compound & symmetry & system & method & remark & result \\
\hline
KLi2F3 & I4/mmm & neutral Li vacancy, 54-atom cell & WC & - & computed widest band gap in the vicinity of the Fermi level 7.125 eV; computed energy gap between occupied and unoccupied states 0.000 eV \\
Y2Pt2Bi & P4/mbm & - & r2SCAN+SOC & doubtful & density of states within about 0.2 eV of the Fermi energy 0.419 states/eV per atom \\
AlNbO₄ & C2/c, No. 15 & neutral hydrogen interstitial (Hᵢ), 24-site supercell, all Δμ = 0 relative to the elemental phases & PBEsol & - & defect formation energy 0.8 eV \\
Ga7HgP4As4 & P1 & far pair & PET-OMat-S (machine-learned potential) & doubtful: the cell, or its vacuum, may be too small for this result & pair interaction energy (negative = attractive) -0.894 eV \\
CoO₆PtSr₂ & - & (100)-oriented slab, thickness ≈ 8 Å, Se substituted for the outermost O & PBEsol & - & net magnetic moment μ 0.4 μB per atom \\
(110) Nb₂VW surface & Fm3̄m, No. 225 & film thickness 9.0 Å & r2SCAN & - & WF 4.6 eV \\
CaCl₂O₄ & Ccce, No. 68 & - & HISS & - & effective mass of electrons 0.78 m₀ \\
As₄Ga₃In₄P₃ & Cm, No. 8 & titanium dopant on an indium site (Ti_In) (next to 3 As and 1 P), 1/12 substitution & LC-ωPBE & doubtful & computed widest band gap in the vicinity of the Fermi level 5.054 eV; computed energy gap between occupied and unoccupied states 5.054 eV; largest single-site spin moment (m_max) 0.881 Bohr magnetons \\
L12 Ir₃Ta & Pm3̄m, No. 221 & rhodium dopant on an iridium site (Rh_Ir), 1/24 substitution & r2SCAN+SOC & - & density of states within about 0.4 eV of the Fermi energy 0.383 states/eV per atom \\
Ag₅Cu & Cm, No. 8 & - & r2SCAN & - & ΔHf 0.1 eV/atom \\
B₂Cr₂Ni & P4/mbm, No. 127 & - & r2SCAN & - & cell parameter a 5.373 Å; c 2.976 Å \\
Al₂NiW & Fm3̄m, No. 225 & manganese dopant on a nickel site (Mn_Ni), Mn doping level: 25% & PBEsol+DMFT & - & largest persistent d-electron local moment in the paramagnet 2.908 Bohr magnetons; largest instantaneous d-shell magnetic moment 3.166 Bohr magnetons \\
MgSn₉Y₂ & P4/mmm, No. 123 & titanium dopant on an yttrium site (Ti_Y), 1/4 substitution & AM05 & doubtful: it includes the strain energy of another functional's geometry & substitution energy 2.1 eV \\
Hf₄NiPtSi₆ & Fmm2, No. 42 & - & r2SCAN+rVV10 & doubtful: it includes the strain energy of another functional's geometry & ΔHf -0.7 eV/atom \\
CdS₄Se₂Zn₅ & Pm, No. 6 & neutral vacant zinc site (Va_Zn) (site 3 of 5), 24-site supercell, all Δμ = 0 relative to the elemental phases & MACE-MPA-0+D3(BJ) (machine-learned potential) & - & defect formation energy 3.3 eV \\
Al₂Ca₄N & - & (110)-oriented slab, thickness ≈ 8 Å, indices referred to the ordered cell, Ba substituted for the outermost Ca & HSE06 & - & WF 2.2 eV \\
Cl₂CoS₂ & C2/m, No. 12 & - & PBEsol & - & min. optical phonon freq. at Γ (imag. as negative) 42.88 cm^-1 \\
(101) MoTa₄V surface & P4/mmm, No. 123 & film thickness 12.1 Å & HSE06 & doubtful: it includes the strain energy of another functional's geometry & surface energy σ 3.1 J m-2 \\
Br₂Ca₃Cu₂O₄ & I4/mmm, No. 139 & 2D sheet, 2-layer & PBEsol+DMFT & - & largest persistent d-electron local moment in the paramagnet 0.440 Bohr magnetons; largest instantaneous d-shell magnetic moment 0.910 Bohr magnetons; quasiparticle mass renormalization 3.083 \\
(010) Ge₃SSeTe surface & Cm, No. 8 & film thickness 5.9 Å & HSEsol & - & E_vac − E_CBM 4.2 eV \\
(100) Ag₄O₅Te surface & I4/m, No. 87 & film thickness 12.4 Å & GAM & - & WF 6.1 eV \\
(0001) Ag₂S₂Sr surface & P3̄m1, No. 164 & film thickness 13.8 Å & HISS+SOC & - & computed direct gap Eg,dir 2.306 eV \\
AgGe₂In₃Y₃ & P31m, No. 157 & - & r2SCAN+rVV10 & - & density of states within about 0.4 eV of the Fermi energy 0.419 states/eV per atom \\
CrIr₆Mn & P6̄m2, No. 187 & - & HSE06 & doubtful & volume 14 Å3/atom \\